Calculated properties

AuCuAgIn4 [P1] by DFT-HSE06 (remark: doubtful: it includes the strain energy of another functional's geometry) → energy relative to the composition-weighted average of AuAg2In4 and AuCu2In4 in their C2/m forms 11.72 meV/atom